formula & case & theory & remark & result \\
\hline
TiO$_2$-terminated (001) surface of tetragonal SrTiO$_3$, bare before adsorbing 7.4 HF per nm² & 1.21 nm² cell & r2SCAN+rVV10 & a rebuilt layer, which a real surface needn't reach & mean Bader charge before the modification (surface Sr bonded to 1 F of the added atoms) 1.62 e; mean Bader charge after the modification (surface Sr bonded to 1 F of the added atoms) 1.63 e; mean length of the intact back bonds to O before the modification (surface Sr bonded to 1 F of the added atoms) 2.697 Å; mean length of the intact back bonds to O after the modification (surface Sr bonded to 1 F of the added atoms) 2.722 Å \\
hexagonal 4H-SiC(11$\bar{2}$0), initially bare, with Cl adsorbed at 18.6 per nm² & 1.07 nm² cell & r2SCAN+rVV10 & a rebuilt layer, which a real surface needn't reach & mean Bader charge before the modification (lifted surface Si bonded to 3 Cl of the added atoms) 2.76 e; mean Bader charge after the modification (lifted surface Si bonded to 3 Cl of the added atoms) 3.00 e; mean length of the intact back bonds to C before the modification (lifted surface Si bonded to 3 Cl of the added atoms) 1.764 Å; mean length of the intact back bonds to C after the modification (lifted surface Si bonded to 3 Cl of the added atoms) 1.879 Å \\
rearranged form of bare C54-TiSi$_2$(001), after adsorbing 7.7 Br per nm² & 1.57 nm² cell & r2SCAN+rVV10 & a rebuilt layer, which a real surface needn't reach & mean Bader charge before the modification (surface Si bonded to 1 Br of the added atoms) -0.56 e; mean Bader charge after the modification (surface Si bonded to 1 Br of the added atoms) 0.02 e; mean length of the intact back bonds to Si, Ti before the modification (surface Si bonded to 1 Br of the added atoms) 2.565 Å; mean length of the intact back bonds to Si, Ti after the modification (surface Si bonded to 1 Br of the added atoms) 2.658 Å \\
restructured low-cristobalite SiO$_2$(101) carrying NH$_2$, after uptake of 1.2 HF nm⁻² & 1.63 nm² cell & r2SCAN+rVV10 & the surface is metastable, as it has a lower form & mean Bader charge before the modification (surface Si bonded to 1 F of the added atoms) 3.33 e; mean Bader charge after the modification (surface Si bonded to 1 F of the added atoms) 3.37 e; mean length of the intact back bonds to O before the modification (surface Si bonded to 1 F of the added atoms) 1.621 Å; mean length of the intact back bonds to O after the modification (surface Si bonded to 1 F of the added atoms) 1.605 Å \\
a rearranged form of fluorinated monoclinic HfO2(-111), with F, after adsorbing 4.6 HF per nm² & 1.31 nm² cell & r2SCAN+rVV10 & a rebuilt layer, which a real surface needn't reach & mean Bader charge before the modification (lifted surface Hf bonded to 3 F of the added atoms) 2.77 e; mean Bader charge after the modification (lifted surface Hf bonded to 3 F of the added atoms) 2.86 e \\
a-Si$_2$N$_2$O with NH$_2$, OH and NH at 1.7, 3.4 and 3.4 per nm² respectively, after adsorption of 6.8 HCl per nm² & 1.18 nm² cell & r2SCAN+rVV10 & a rebuilt layer, which a real surface needn't reach; one patch of a glass that a learned potential made; the starting surface has a lower form & mean Bader charge before the modification (surface N bonded to 1 H of the added atoms) -2.38 e; mean Bader charge after the modification (surface N bonded to 1 H of the added atoms) -2.00 e; mean length of the intact back bonds to Si before the modification (surface N bonded to 1 H of the added atoms) 1.761 Å; mean length of the intact back bonds to Si after the modification (surface N bonded to 1 H of the added atoms) 1.732 Å \\
F adsorbed on clean Ir(100), coverage 6.8 nm⁻² & 1.18 nm² cell & r2SCAN+rVV10 & - & mean Bader charge before the modification (surface Ir bonded to 1 F of the added atoms) -0.06 e; mean Bader charge after the modification (surface Ir bonded to 1 F of the added atoms) 0.24 e; mean length of the intact back bonds to Ir before the modification (surface Ir bonded to 1 F of the added atoms) 2.673 Å; mean length of the intact back bonds to Ir after the modification (surface Ir bonded to 1 F of the added atoms) 2.686 Å \\
F adsorbed on clean Pd(111), coverage 22.9 nm⁻² & 0.79 nm² cell & r2SCAN+rVV10 & a rebuilt layer, which a real surface needn't reach; r2SCAN+rVV10's magnetism here may be an artefact & mean Bader charge before the modification (surface Pd bonded to 1 F of the added atoms) 0.01 e; mean Bader charge after the modification (surface Pd bonded to 1 F of the added atoms) 0.20 e; mean length of the intact back bonds to Pd before the modification (surface Pd bonded to 1 F of the added atoms) 2.751 Å; mean length of the intact back bonds to Pd after the modification (surface Pd bonded to 1 F of the added atoms) 2.797 Å \\